First-principles data

According to r²SCAN, the (101) face of SnNi2Hf2 (P42/mnm) (remark: on (101)) has an E_a(N2(g) dissociative adsorption, r2SCAN) of 0.00 eV. At the r²SCAN level, the (010) face of InBa3O (Imma) (remark: on the BaO side of (010), next to Ba and In) shows an E_a(N2(g) dissociative adsorption, r2SCAN) of 0.14 eV, a DFT-r2SCAN reaction barrier for N2 dissociation from the adsorbed molecular precursor of 1.24 eV, a r2SCAN TS energy for N2 dissociation relative to the gas-phase molecule and clean surface of 0.14 eV and a r2SCAN dissociative adsorption energy of N2 (adjacent fragments) of -1.48 eV.